Simulation summary

r2SCAN+U gives MnSb4O12 in P1, triclinic a Neel temperature of 2.5 K, a mean field temperature of 5.7 K, a Curie Weiss temperature of -6.9 K, a magnon bandwidth of 1.1 meV, a fastest magnon speed of 0.65 km/s and a slowest magnon speed of 0.08 km/s. r2SCAN+U+rVV10 predicts that copper hydroxyfluoride (Cu(OH)F) in P2_1/c, monoclinic has a Neel temperature of 8.3 K, a mean field temperature of 16 K, a Curie Weiss temperature of 11 K, a magnon bandwidth of 16 meV, a fastest magnon speed of 0.92 km/s and a slowest magnon speed of 0.33 km/s. r2SCAN+rVV10 gives Fr3TcO3 in P2_1/m, monoclinic a Neel temperature of 3.7 K, a mean field temperature of 5.9 K, a Curie Weiss temperature of 1.7 K, a magnon bandwidth of 2.3 meV, a fastest magnon speed of 0.69 km/s and a slowest magnon speed of 0.23 km/s. r2SCAN+U gives Sr2HfVO6 in C2/m, monoclinic a Neel temperature of 23 K, a mean field temperature of 36 K, a Curie Weiss temperature of -28 K, a magnon bandwidth of 21 meV, a fastest magnon speed of 11 km/s and a slowest magnon speed of 2.2 km/s.